First-principles data

Crystal & Space group & System & Method & Remark & Ionisation energy [eV] & observed \\
\hline
InSb & - & (10-10) film, about 12 Å thick & rVV10 & - & 4.61 & - \\
rhombohedral ordered In$_{0.5}$Ga$_{0.5}$Se & R3m, no. 160 & sheet, 3L & DFT-r2SCAN & doubtful & 5.97 & - \\
TiSiC2 & R3m & (11-20) surface, 9.6 Å film & DFT-PBE & - & 4.22 & - \\
GeSi3 & R3m & (11-20) surface, 7.8 Å film, hydrogen-capped & HSE06@PBE & - & 5.02 & - \\
tetragonal BiCa$_{2}$ & I4/mmm, no. 139 & (001) surface, 8.5 Å thick film & PW91 & - & 2.97 & - \\
InGaPSb & P3m1 & (11-20) surface, 4.2 Å film & DFT-PBEsol & - & 5.27 & - \\
hexagonal KMo$_{3}$Te$_{3}$ & P6$_{3}$/m, no. 176 & (0001) surface, 4.6 Å thick film & DFT-PBE & - & 4.30 & - \\
2H-MoTe$_{2}$ & - & sheet, layer count 1 & rev-vdW-DF2 & - & 5.06 & MoTe2 (P63/mmc): ionisation energy = 4.9 eV ((0001) face, photoemission) \\
GeSiO4 & P21 & (001) surface, 14.1 Å film & DFT-PBEsol & - & 8.08 & - \\
1T-HfSe2 & P-3m1 & sheet, 2 layers & DFT (LDA) & - & 5.54 & - \\
Na2PS3 & C2/m & (110) surface, 16.7 Å film & DFT-PBEsol & - & 4.97 & - \\
HfZr2S6 & P-3m1 & (11-20) surface, 4.7 Å film & DFT-HSE06 & - & 5.66 & - \\
monoclinic C$_{3}$GeSi$_{4}$ & Cm, no. 8 & (010) surface, 8.0 Å thick film & DFT-PBEsol & - & 4.82 & - \\
rhombohedral ordered Ga$_{0.2}$Al$_{0.8}$Sb & R3m, no. 160 & (11-20) surface, 8.8 Å thick film & DFT-HSE06 & - & 5.21 & - \\
rhombohedral CdPbSeTe & R3m, no. 160 & (11-20) surface, 4.2 Å thick film & DFT-PBEsol & - & 4.91 & - \\
orthorhombic ordered Sc$_{0.4}$In$_{0.4}$Al$_{0.2}$N & Imm2, no. 44 & (010) surface, 6.9 Å thick film & AM05 & - & 4.03 & - \\